| compound | case | method | remark | result |
|---|---|---|---|---|
| CH₂CHCH₂ adsorbed on Ni/Si-terminated NiSi(111) | periodic surface cell of 1.16 square nanometres | optB88-vdW//rev-vdW-DF2 | not checked against measurements; the surface itself rearranges | mean formation energy per adsorbate (6.0 per nm², against CH4(g) and H2(g)) 2.65 eV; mean formation energy per adsorbate (6.9 per nm², against CH4(g) and H2(g)) 2.88 eV |
| an adlayer of CH3C on Co/Si-terminated CoSi2(110) | 1.21 nm² cell | optB88-vdW//rev-vdW-DF2 | not checked against measurements; the surface itself rearranges; lies above a mixture of thinner and denser layers in rev-vdW-DF2 | mean formation energy per adsorbate (9.1 per nm², against CH4(g) and H2(g)) 2.09 eV |
| adlayer of Cp on Si-terminated tetragonal MoSi2(112) | periodic surface cell of 1.65 square nanometres | rev-vdW-DF2 | not checked against measurements; the surface itself rearranges; a forced packing, past saturation | mean formation energy per adsorbate (6.1 per nm², against CH4(g) and H2(g)) 6.21 eV |
| atomic I adlayer on Si-terminated TiSi(210) (b < c < a) | periodic surface cell of 0.97 square nanometres | RPBE//rev-vdW-DF2 | not checked against measurements | mean formation energy per adsorbate (8.2 per nm², against I2(g)) -0.57 eV |